* LaSr2P2H (space group P-3m1): HSE calculated least direct gap 1.53 eV, density 3.88 g/cm³, energy above competing phases 73 meV/atom
* ScSiB (space group P-6m2): r²SCAN magnetic moment 0.00 μB per atom
* RhMgH (space group P4/mmm): r²SCAN volume 11.0 Å³ per atom
* RhK3H4F10 (space group P-1): r2SCAN+rVV10 calculated band gap 2.56 eV
* LaBeSi (space group P63/mmc): anisotropic Eliashberg theory in PBEsol superconducting temperature by anisotropic Eliashberg theory 4.5 K
* AuAgO3 (space group Cc): r2SCAN+rVV10 calculated band gap 0.82 eV
* Ba3TaCuAs4 (space group P212121): HSE calculated band gap 1.12 eV
* BaAgSb (space group P63/mmc): r2SCAN+rVV10, averaged at 300 K mean hole mass 0.162 mₑ
* VS3 (space group Ama2): r²SCAN (remark: the magnetic order is undecided) largest atomic moment 0.91 μB, magnetisation 0.00 T, lead of parallel spins over the best other order -0.9 meV per magnetic atom
* CuZr3 (space group P4/mmm): DFT-LDA formation energy -0.08 eV per atom
* beta-lead monoxide (space group Pbcm): an optimally tuned hybrid (PBE-based, with a spin-orbit correction) calculated excess of the least direct gap over the band gap, by the optimally tuned hybrid 0.29 eV
* Cu4K3S4 (space group P2/m): r2SCAN+rVV10, from the optical spectrum plasma energy of the free electrons 1.78 eV
* Li2SiF6 (space group Immm): r2SCAN+rVV10 calculated band gap 8.29 eV
* InSeCl (indium selenochloride) (space group P21/m): HSE calculated band gap 2.29 eV
* antiperovskite SnCa3O (space group Pm-3m): r2SCAN+rVV10 formation energy -1.85 eV per atom
* Li2HgBi (space group Fm-3m): r2SCAN+rVV10 volume 20.1 Å³ per atom